We ran r2SCAN on the (10-10) surface plane of hexagonal Fe6Ge2B [P-62m, #189] and found that its E_ads(O) from r2SCAN is -0.755 eV.